{"compound": "zinc-blende beryllium sulphide", "system": "+3% [111] uniaxial strain", "method": "GGA-PBEsol", "remark": "without LO-TO splitting", "highest Γ-point phonon frequency [1/cm]": 572}